Calculated properties

AuBaTeF [P4/nmm] | r2SCAN+rVV10 (remark: has imaginary modes) | most imaginary phonon frequency -41 cm-1 | maximum phonon frequency 315 cm-1 | highest zone-center longitudinal optical phonon frequency 315 cm-1